Simulation summary

According to r2SCAN meta-GGA, Ge9C (R3m) (in the unit cell of Si9C) has an average nearest-neighbor distance of 2.227 Å and a mean radius of the first coordination shell around the germanium site of 2.296 Å.
At the r2SCAN meta-GGA level, TiV3C2N2 (I4/mmm) (on the lattice of TiNb3C2N2) shows an average nearest-neighbor distance of 2.198 Å and a mean V-site bond distance (CN = 6) of 2.203 Å.
At the r2SCAN meta-GGA level, PbSr3Se4 (P4/mmm) ((001) in-plane biaxial strain of +1%, no out-of-plane cell relaxation) shows an average nearest-neighbor distance of 3.121 Å, a shortest Sr–neighbor distance in the first coordination shell of 3.105 Å and a maximum first-shell Sr–neighbour separation r_max of 3.157 Å.
At the r2SCAN meta-GGA level, Hf4Mg2CN (P-3m1) (in the unit cell of Mg2Ti4CN) shows an average nearest-neighbor distance of 2.377 Å and a mean Hf-site bond distance (CN = 3) of 2.174 Å.
According to r2SCAN meta-GGA, cubic Al3Ti (strained +1.5% in shear between [110] and [001]) has an average nearest-neighbor distance of 2.782 Å, a shortest Al–neighbor distance in the first coordination shell of 2.782 Å and a maximum first-shell Al–neighbour separation r_max of 2.812 Å.
At the DFT (PBEsol) level, Sn2Cd2LaBa (P-3m1) (in the unit cell of BaLaAu2Sn2) shows an average nearest-neighbor distance of 2.996 Å and a mean Cd-site bond distance (CN = 3) of 2.806 Å.
According to r2SCAN meta-GGA, Pb3SnIr2 (Pn-3m) (strained +3% in shear between [001] and [110]) has an average nearest-neighbor distance of 2.830 Å, a shortest Ir–neighbor distance in the first coordination shell of 2.827 Å and a maximum first-shell Ir–neighbour separation r_max of 2.870 Å.
At the r2SCAN meta-GGA level, AgLa2C (R-3m) (in the unit cell of Y2AgC) shows an average nearest-neighbor distance of 2.674 Å and a mean La-site bond distance (CN = 3) of 2.550 Å.
According to r2SCAN meta-GGA, SnGaTi4N2 (P-6m2) (in the unit cell of Zr4GaSnN2) has an average nearest-neighbor distance of 2.412 Å and a mean Ti-site bond distance (CN = 3) of 2.162 Å.
According to r2SCAN meta-GGA, stannite HgCu2SiTe4 ((110) in-plane biaxial strain of +3%, no out-of-plane cell relaxation) has an average nearest-neighbor distance of 2.637 Å, a shortest Hg–neighbor distance in the first coordination shell of 2.889 Å and a maximum first-shell Hg–neighbour separation r_max of 2.924 Å.
At the r2SCAN meta-GGA level, ordered In0.5Ga0.5S (Pmn21) (uniaxial ε_[010] = -2.4%, ε_⊥ = 0) shows an average nearest-neighbor distance of 2.401 Å, a shortest S–neighbor distance in the first coordination shell of 2.303 Å and a maximum first-shell S–neighbour separation r_max of 2.531 Å.
According to DFT (PBEsol), NbSrO2 (C2/m) (in the unit cell of SrVO2) has an average nearest-neighbor distance of 2.246 Å and a mean Nb-site bond distance (CN = 6) of 2.200 Å.
At the r2SCAN meta-GGA level, scheelite SrWO4 (I41/a) (+1.5% uniaxial strain along [110], other dimensions held) shows an average nearest-neighbor distance of 1.919 Å, a shortest W–neighbor distance in the first coordination shell of 1.786 Å and a maximum first-shell W–neighbour separation r_max of 1.788 Å.
According to DFT (PBEsol), BaIn4Ge2Si (P4/mmm) (on the lattice of BaMg4Ge2Si) has an average nearest-neighbor distance of 2.775 Å and a mean In-site bond distance (CN = 4) of 2.769 Å.
According to HSE06 hybrid DFT, TiCu2Ag2Te4 (I-42m) ((001) in-plane biaxial strain of +1.5%, no out-of-plane cell relaxation) has an average nearest-neighbor distance of 2.662 Å, a shortest Ti–neighbor distance in the first coordination shell of 2.641 Å and a maximum first-shell Ti–neighbour separation r_max of 2.641 Å.
At the r2SCAN meta-GGA level, Mo5Ti (Cmmm) (in the unit cell of VMo5) shows an average nearest-neighbor distance of 2.688 Å and a mean Ti-site bond distance (CN = 8) of 2.714 Å.
According to r2SCAN meta-GGA, InCoPt2 (P4/mmm) (in the unit cell of Pt2AuIn) has an average nearest-neighbor distance of 2.850 Å and a mean Co-site bond distance (CN = 12) of 2.873 Å.
According to r2SCAN meta-GGA, Ta4W3Nb2 (P-3m1) (in the unit cell of Nb2W3Mo4) has an average nearest-neighbor distance of 2.736 Å and a mean Ta-site bond distance (CN = 8) of 2.766 Å.
At the DFT (PBEsol) level, BaAs2B2O7 (R32) (on the lattice of BaSb2B2O7) shows an average nearest-neighbor distance of 1.658 Å and a mean As-site bond distance (CN = 3) of 1.811 Å.
According to r2SCAN meta-GGA, SnAuCu (I4/mmm) ((001) in-plane biaxial strain of +1.5%, no out-of-plane cell relaxation) has an average nearest-neighbor distance of 2.704 Å, a shortest Cu–neighbor distance in the first coordination shell of 2.669 Å and a maximum first-shell Cu–neighbour separation r_max of 2.957 Å.
According to DFT (PBEsol), Al2Ga2N3P (P3m1) (uniaxial ε_[1-100] = +2.4%, ε_⊥ = 0) has an average nearest-neighbor distance of 1.991 Å, a shortest P–neighbor distance in the first coordination shell of 2.216 Å and a maximum first-shell P–neighbour separation r_max of 2.393 Å.
At the r2SCAN meta-GGA level, In2Al5As4Bi3 (R3m) (in the unit cell of In2Al5As4Sb3) shows an average nearest-neighbor distance of 2.528 Å and a mean Bi-site bond distance (CN = 4) of 2.715 Å.
At the r2SCAN meta-GGA level, InGaBaS4 (P4/nbm) (in the unit cell of SrGaInS4) shows an average nearest-neighbor distance of 2.457 Å and a mean Ba-site bond distance (CN = 8) of 3.241 Å.
According to r2SCAN meta-GGA, TiTaSi2 (Pmn21) (in the unit cell of ZrTiSi2) has an average nearest-neighbor distance of 2.548 Å and a mean Ta-site bond distance (CN = 7) of 2.720 Å.